Q: What does harmonic transition-state theory on optB88-vdW//rev-vdW-DF2 give for the reaction Ru(acac)2(CO)2* → Ru(CH3C(O)CHC(CH2)O)(acac)(CO)2* + H* on Ru(0001) precovered with 12.6 Si per nm² (1.59 nm² cell, acac: acetylacetonate) (remark: the same calculation in rev-vdW-DF2 missed its lab check on clean surfaces' barriers; the layer has a lower arrangement that the search missed; the search may have missed a lower arrangement of the layer; DFT didn't follow the whole path; may be too fast, as any rise to the separated fragments isn't counted)?
A: The log10 of the reaction probability per collision from the gas (300 °C) is -5.1.

Q: What does harmonic transition-state theory on r²SCAN+rVV10//rev-vdW-DF2 give for the reaction HCOOH* → HCOO* + H* on Mo(321) precovered with 1.8 acac per nm² (1.67 nm² cell, acac: acetylacetonate) (remark: the same calculation in rev-vdW-DF2 missed its lab check on clean surfaces' barriers; the layer has a lower arrangement that the search missed; any barrier to entering the layer is left out)?
A: The log10 of the reaction probability per collision from the gas (300 °C, if the layer doesn't block it) is 0.0.

Task: estimate the harmonic transition-state theory on RPBE//rev-vdW-DF2 result for CO loss from adsorbed Rh(hfac)(CO)2, Rh(hfac)(CO)2* → Rh(hfac)(CO)* + CO*, on Rh(211) at an Al precoverage of 5.6 nm⁻² (1.78 nm² cell, hfac: hexafluoroacetylacetonate) (remark: may be too fast, as any rise to the separated fragments isn't counted).
Answer: log10 of the reaction probability per collision from the gas (300 °C) 0.0